Computed values

crystal  space group  method  remark  top optical phonon [cm⁻¹]
orthorhombic ZrMoN2  Pmmn  PET-MAD-S 1.6 (machine-learned potential)  without LO-TO splitting  538